DFT results

[r2SCAN] Mg4Ta2S9 (space group P-3c1): m_h* (harmonic average over directions) = 0.614 mₑ
[r2SCAN] In2Al2As3Bi (space group Pm) (remark: doubtful): m_h* (harmonic average over directions) = 0.076 mₑ
[PBEsol] Cd2Mg3O5 (space group I-4m2) (remark: doubtful): m_h* (harmonic average over directions) = 0.849 mₑ
[PBEsol] tetragonal perovskite lead titanate, +2% biaxial strain in the (001) plane, other dimensions held: m_h* (harmonic average over directions) = 0.523 mₑ
[LDA] HfSnO4 (space group Cmmm), -0.8% biaxial strain in the (100) plane (remark: doubtful): m_h* (harmonic average over directions) = 1.604 mₑ
[PBEsol] Al5As4Sb (space group R3m): m_h* (harmonic average over directions) = 0.267 mₑ
[r2SCAN] BaCdF4 (space group R-3m) (remark: doubtful): m_h* (harmonic average over directions) = 3.443 mₑ
[LDA] MgLa2O4 (space group I4/mmm), +2.4% uniaxial strain along [110] (remark: doubtful): m_h* (harmonic average over directions) = 1.752 mₑ
[rev-vdW-DF2] Mg2SeTe (space group R3m): m_h* (harmonic average over directions) = 0.441 mₑ
[revTPSS] Sc2TaNbO8 (space group P2) (remark: doubtful): m_h* (harmonic average over directions) = 2.557 mₑ
[PBE] GeSi5 (space group Pmma), at 1.5 GPa: m_h* (harmonic average over directions) = 0.199 mₑ
[PBE] scandium aluminate (space group R32) (remark: doubtful): m_h* (harmonic average over directions) = 1.781 mₑ